1. orthorhombic AuCs$_3$F$_2$ in Pmc2$_1$: HSE06 hybrid DFT calculated bandgap 2.9 eV
2. monoclinic Nb$_2$PdS$_6$ in C2/m: HSE06 hybrid DFT calculated bandgap 0.0 eV
3. SnVI4 in C2/m: HSE06 hybrid DFT calculated bandgap 2.6 eV
4. PbBiCu4FeS6 in Pmc21: HSE06 hybrid DFT calculated bandgap 1.4 eV